[r²SCAN+rVV10] WSSe/HfSeS van der Waals heterostructure: binding energy per unit area = 15.7 meV/Å^2, van der Waals gap = 3.50 angstrom, interfacial dipole step ΔV = -0.0519 eV
[r²SCAN+rVV10 with HSE06 band edges] c-BN(110)/tetragonal Rb2HgO2(110) heterostructure, coincidence cell 2: E_v(BN) - E_v(Rb2HgO2) = -1.13 eV, E_c(BN) - E_c(Rb2HgO2) = 1.27 eV
[r²SCAN+rVV10 with HSE06 band edges] orthorhombic perovskite NaMgF3(001)/orthorhombic Ca2Ga2O5(010) heterostructure: E_v(NaMgF3) - E_v(Ca2Ga2O5) = -3.73 eV, E_c(NaMgF3) - E_c(Ca2Ga2O5) = 1.87 eV
[r²SCAN+rVV10 with HSE06 band edges] tetragonal BaTiO3(110)/cubic Ge(110) heterostructure, coincidence cell 2: E_v(BaTiO3) - E_v(Ge) = -3.43 eV, E_c(BaTiO3) - E_c(Ge) = -0.812 eV; vs experimental value: the interface of Ge with BaTiO3: conduction band offset = 0.1 eV (in size, approximate; epitaxial a-axis film on Ge with half-monolayer Sr template)
[r²SCAN+rVV10] film of NiAl(110) on CaF2(111): interlayer distance at the interface = 2.26 angstrom
[r²SCAN+rVV10 with HSE06 band edges] δ-Ni2Si(001)/monoclinic HfZrO4(001) [ferroelectric hafnia (100)] contact, coincidence cell 4 (remark: this method failed a lab check: a barrier's change between two metals on one substrate): n-SBH = 1.12 eV, p-SBH = 4.60 eV
[r²SCAN+rVV10 with HSE06 band edges] fcc Pt(100)/monoclinic MgGeO3(110) contact (remark: this method failed a lab check: a barrier's change between two metals on one substrate): n-SBH = 1.28 eV, p-SBH = 3.30 eV
[r²SCAN+rVV10 with HSE06 band edges] film of Co(0001) on baddeleyite-structured ZrO2(−111): n-SBH = 1.58 eV
[DFT-r2SCAN] a-Al2O3 covered by Sr3Fe (remark: a learned potential made the glass): work function Φ of the detached electrode = 2.55 eV
[r²SCAN+rVV10 with HSE06 band edges] Pnma SrCO3(101) on Pbca HfO2(010): E_v(SrCO3) - E_v(HfO2) = -0.281 eV, E_c(SrCO3) - E_c(HfO2) = 0.112 eV
[r²SCAN+rVV10] cubic ZrRh3(100)/tetragonal BaCu2O2(001) stack, coincidence cell 2: minimum atom–atom distance between film and substrate = 2.06 angstrom, interface dipole barrier = 2.65 eV
[r²SCAN+rVV10 with HSE06 band edges] cubic AlP(100)/cubic CaO(100) heterostructure: E_v(AlP) - E_v(CaO) = 2.16 eV, E_c(AlP) - E_c(CaO) = -0.883 eV